crystal, symmetry, theory, optical absorption per unit volume of a small spherical particle in water between 400 and 700 nm [μm²/μm³], optical absorption per unit volume of a small spherical particle in water between 700 and 1350 nm [μm²/μm³]
InZn10Ba3, #71, r²SCAN, 16, 4.0
Al4GaPd3Ca2, #115, r²SCAN, 29, 3.5
In4Ag5Sr2, #69, r²SCAN, 19, 4.6
PdRhZr, #8, r²SCAN, 10, 4.3
Zr6HfMg, #123, r²SCAN, 16, 4.0
RhV2Ti2, #139, r²SCAN, 12, 3.8
WVP2, #164, r²SCAN, 12, 4.1
Pd3Zr2Sc, #123, r²SCAN, 30, 4.4
Heusler GaFeCo2, -, r²SCAN, 13, 6.1
ZnRh5Mg2P2, #127, r²SCAN, 20, 5.3
V6AuAl, Pm-3, r²SCAN, 11, 3.5
Sn3Zr5S, #193, r²SCAN, 14, 5.6
Ba2SbO4, I4/mmm, r²SCAN, 1.3, 27
NbSiSb, #129, r²SCAN, 5.9, 2.7
AgScSbS4, Imma, r²SCAN, 6.0, 3.4
Ga2Ag3Ca2, #12, r²SCAN, 25, 4.1
Al3MnY2, #166, r²SCAN, 18, 5.6
Ga2Y4C, #139, r²SCAN, 14, 3.5
Pd9Ta2Mg, #123, r²SCAN, 8.5, 2.0
Cu6HfSc, #25, r²SCAN, 19, 5.8
Zn6Hf2Sc, #191, r²SCAN, 20, 6.7
Ti5Ru4Zn, P4/mmm, r²SCAN, 7.6, 3.2
La2Ir2Ag, Immm, r²SCAN, 13, 5.3
PdZrSi, #62, r²SCAN, 13, 3.4